According to DFT-r2SCAN, Si substituting for Cu at the coincidence interface of Al-terminated θ-CuAl2(001) with N-terminated WC-type TaN(0001) (one solute atom per 1.08 nm², matched at 3:15 surface cells, rotated by 15°, TaN strained by 0.1% and -3.7%) (remark: not checked against measurements; an idealized interface, with no sites tried inside the TaN) has a solute binding energy at the most stable site relative to a substitutional site in bulk CuAl₂, negative if bound of -0.60 eV.
According to DFT-r2SCAN, the Mg_Al substitution at the CSL Σ5 (310)[001] symmetric tilt boundary in θ CuAl₂ (solute swapped for an Al atom 2.2 Å from the plane of the boundary, one per 0.91 nm² of boundary area) (remark: not checked against measurements) has a segregation energy relative to a substitutional site in bulk CuAl₂ (negative = favorable segregation) of -0.09 eV.
At the DFT-r2SCAN level, Co replacing Cu at the coincident-site interface formed by Al-terminated θ-CuAl₂(001) and O-terminated α-quartz SiO₂(0001) (on the most loosely packed Cu site, 1.08 nm²/solute, 3:5 matched surface cells, rotated 15°, SiO₂ strained by 3.5%/-0.4%) (remark: not checked against measurements; an idealized interface, with no sites tried inside the SiO2; the partner has distorted) shows a segregation energy relative to a substitutional site in bulk CuAl₂ (negative = favorable segregation) of -0.01 eV.
According to DFT-r2SCAN, Co substituting for Al at the coincidence interface of Al-terminated θ-CuAl2(001) with Ti(0001) (solute on the most open Al site, 1.08 nm² per solute atom, 3:15 surface-cell match, 15° rotation, Ti strain 0.1% and -3.6%) (remark: not checked against measurements; an idealized interface, with no sites tried inside the Ti; the partner has distorted; may depend strongly on the coverage; the host has moments that may be an artifact; the interface was relaxed in a higher electronic state; the solute relaxes over 1 Å off that site) has a segregation energy relative to a substitutional site in bulk CuAl₂ (negative = favorable segregation) of -0.46 eV.